Calculated properties

[DD-PBE0 on HSE06 geometries] β-silicon nitride, rhodium interstitial (Rh_{i}), charge +2, spin 1/2, about Ci symmetry, nucleus: Rh with 6 N at 2.29 to 2.49 Å, part of the defect and with the most spin: integrated spin magnetization in the atom's Voronoi volume = 0.783 electrons
[HSE06 on r²SCAN geometries] a-InGaZnO4 cooled at a rate of 3 × 10¹² K/s, In atom (with a share of the trapped electrons; neighbours O at 2.22, 2.27, 2.34 and 2.39 Å; H at 2.12 Å; nearest metal In at 2.84 Å; 1.73 Å from the defect) at an O vacancy holding one H (charge -1; as H on metal; the missing O was bonded to 2 In and 2 Zn; nearest metals In at 1.7 Å, Zn at 1.9 Å, In at 2.1 Å, Zn at 2.4 Å and Ga at 3.4 Å) (remark: such values missed their lab check, which had only other elements; a learned potential made the glass; it may ionize in a larger cell; metals trap two of the electrons, and in HSE06 such forms are almost never as stable as charge +1; the sign means little, as η is near 1): ¹¹⁵In quadrupolar coupling constant C_Q = -210 MHz, EFG tensor asymmetry = 0.91
[ωB97M-V/SMD//B3LYP-D4] NH3-aided aqueous reaction of water with the SiCN model cluster Si(CH3)2(NH2)-NHSiH3 that breaks the Si–N bond, 3 additional explicit H₂O, etchant at 1 mol L⁻¹, associative reaction path (remark: this method missed its lab check; ωB97M-V's Si-N barriers are far below those from measured etch rates): ΔE‡_elec(gas) contribution to ΔG‡ (25 °C) = 138.9 kJ/mol, solvation part of ΔG_act (continuum model, T = 25 °C) = -111.5 kJ/mol, contribution of the zero-point energy change to the free energy of activation at 25 °C = 7.2 kJ/mol, thermal enthalpy component of the free energy barrier at 25 °C = -1.0 kJ/mol, entropic contribution (−TΔS‡) to the Gibbs free energy of activation at 25 °C = 54.3 kJ/mol
[rev-vdW-DF2] clean monoclinic HfO2(-111) surface, band of the umbrella of CH3 bonded to Si (2 modes per cell) at the reacting site after the step SiMe2(NMe2)2 → SiMe2(NMe2)* + NMe2*, cell covering 1.3 square nanometres (remark: such values missed their lab check in r2SCAN+rVV10; the product may have lower forms): intensity-weighted harmonic frequency ΣI_iω_i/ΣI_i = 1245 cm^-1
[rev-vdW-DF2] (110) face of tungsten with one scandium atom incorporated substitutionally in its first atomic layer (remark: this method missed its lab check on pure metals): energy to replace one tungsten atom with scandium using the elemental solids as reservoirs = -1.13 eV, segregation energy relative to the equivalent site 4.4 Å below the surface (negative if this site is favored) = -1.10 eV
[RPBE on r²SCAN+rVV10 geometries] zero-bias junction of FE Hf0.5Zr0.5O2(001) (Pca2_1) with Ti-terminated TiN(111) on both sides, 8 cation planes thick, ordered alloy, rock-salt TiN strained to fit the film, single domain, polarization counted from cubic fluorite, with Al in place of all the outermost cations and 1/2 O removed for each outermost cation at its top interface, polarized toward the top interface (remark: not checked against measurements; an interface reacted; the reference film became distorted at an interface): n-type Schottky barrier shift at the top interface with respect to the stoichiometric case = 0.19 eV
[HSE06+D3(BJ)//r²SCAN+rVV10] single Ti adatom on 1L-MoSe2 (remark: the same calculation in r2SCAN+rVV10 missed its lab check on metal adatoms): Eb of the adatom relative to the free atom (negative = bound) = -2.030 eV
[HSE06-D3(BJ)//r²SCAN+rVV10 with a CCSD(T) cluster correction] SiO2(101) (α-cristobalite, 4.9 Cl/nm²), etch step (*O)2SiCl2 + Cl2(g) → (*O)SiCl3 + *OCl (Cl2 breaking the Si-O back bond; once the site has reacted with 1 HCl), computational cell spanning 1.63 nm² in the surface plane (remark: r2SCAN+rVV10 missed its lab check on barriers; a lower path may exist): activation barrier relative to the adsorbed reactants = 3.23 eV, TS energy relative to isolated reactants = 2.96 eV, reverse barrier height = 1.59 eV, largest energy rise from any state to a later one on the reaction profile (overall barrier) = 3.23 eV
[r²SCAN] polar orthorhombic (Pca21) ZrO2 with Lu on 6.25% of the cation sites and compensating vacancies on 1.56% of the O sites, (001) film with εxx = εyy = -2% in the film plane, one Zr30Lu2O63 SQS supercell, all polar units switched together via the tetragonal phase (remark: the same calculation in r2SCAN+rVV10 missed its lab check; real films switch at far lower fields): homogeneous-switching coercive field from the path's steepest slope, forward = 7.8 MV/cm, Ec,int from the path's maximum slope, backward direction = 6.6 MV/cm
[r²SCAN ΔSCF on r²SCAN+rVV10 geometries] hydroxylated α-Al2O3(0001) surface with 15.3 bridging OH groups per nm², O atom (in C4H13AlNO; bonded to H and Al; accepting an H bond from O) of the adsorbed product of the step O-AlH2(NEtMe2)* + H2O → O-AlH(OH)(NEtMe2)* + H2 (earlier: AlH3(NEtMe2) binds at O-H and loses H as H2), areal coverage of 0.73 per square nanometer (remark: not checked against measurements; the product may have lower forms): ΔBE(O 1s) vs. gas-phase H2O (reference O bonded to 2 H) = -5.04 eV, O 1s BE shift, initial-state part (reference: O bonded to 2 H in gas-phase H2O) = -2.49 eV, O 1s final-state shift (screening part only) vs. O bonded to 2 H in H2O(g) = -2.55 eV
[r²SCAN] Cr at the coincidence interface of Cu(111) with bcc Ta(110), one solute atom per 0.78 nm², with Ta strained 3.1% and -2.7% to fit a 14:10 surface-cell match at 10.2° rotation (remark: not checked against measurements; an idealized interface, with no sites tried inside the Ta): minimum segregation energy over all sites, relative to a substitutional site in bulk Cu (negative if bound) = -0.24 eV
[r²SCAN+rVV10] initially bare tetragonal SrTiO3(001), SrO-ended, after replacing 14.9 O per nm² by S, 1.21 nm² cell (remark: a rebuilt layer, which a real surface needn't reach; the slab may be too thin): mean Bader charge before modification of surface Sr bonded to 1 S of the added atoms = 1.62 e, mean QTAIM (Bader) atomic charge of surface Sr in the modified surface, 1 added S attached = 1.59 e, mean Sr–O back-bond length before modification, for back bonds that stay intact, surface Sr bonded to 1 of the added S = 2.729 Å, mean bond distance from surface Sr carrying 1 added S to its back-bonded O neighbours, intact bonds, after modification = 2.696 Å